First-principles data

Compound  Symmetry  System  Functional  Remark  Result
Be2SeTe  I-42d  +2.25% biaxial strain in the (100) plane  PBEsol+D3(BJ)  -  calculated band gap E_g 3.4 eV
Ti₂ZrCaO₇  C2  -  GGA-PBEsol  without LO-TO splitting  highest optical phonon frequency at Γ 845 cm-1